First-principles data

Formula  Case  Functional  Remark  Electronic energy of the singlet relative to the quintet [eV]
gaseous MoCl2(CO)  name: carbonyldichloromolybdenum  B2GP-PLYP-D3(BJ)//ωB97X-D3(BJ)  the singlet is spin-contaminated, so the true gap may differ much; a ground state's spin is unsure  0.15
gaseous NbI2⁻  quintet, anion of: niobium diiodide  PBE0-D3(BJ)//ωB97X-D3(BJ)  the singlet is spin-contaminated, so the true gap may differ much  0.88
gaseous Ru(NMe2)⁺  quintet, cation of: (dimethylamido)ruthenium  PBE0-D3(BJ)//ωB97X-D3(BJ)  the singlet is spin-contaminated, so the true gap may differ much; a ground state's spin is unsure  0.26
gaseous FeCp(CO)⁺  quintet, cation of: carbonyl(cyclopentadienyl)iron  r2SCAN-D4//ωB97X-D3(BJ)  the singlet is spin-contaminated, so the true gap may differ much; a ground state's spin is unsure  0.11
gaseous MoMe(CO)⁻  quintet, anion of: carbonyl(methyl)molybdenum  ωB97M-V//ωB97X-D3(BJ)  the singlet is spin-contaminated, so the true gap may differ much; a ground state's spin is unsure  0.36
gaseous IrClBr⁺  quintet, cation of: bromochloroiridium  r2SCAN-D4//ωB97X-D3(BJ)  the singlet is spin-contaminated, so the true gap may differ much; a ground state's spin is unsure  0.39
gaseous RhS⁺  quintet, cation of: rhodium monosulfide  r2SCAN-D4//ωB97X-D3(BJ)  the singlet is spin-contaminated, so the true gap may differ much  0.48
gaseous Mo(O)H⁻  quintet, anion of: hydridooxomolybdenum  PBE0-D3(BJ)//ωB97X-D3(BJ)  the singlet is spin-contaminated, so the true gap may differ much; a ground state's spin is unsure  0.47
gaseous CoO2⁻  quintet, anion of: cobalt dioxide  PBE0-D3(BJ)//ωB97X-D3(BJ)  the singlet is spin-contaminated, so the true gap may differ much  0.51
gaseous Ru(acac)⁻  quintet, anion of: (acetylacetonato)ruthenium  B2GP-PLYP-D3(BJ)//ωB97X-D3(BJ)  the singlet is spin-contaminated, so the true gap may differ much  0.45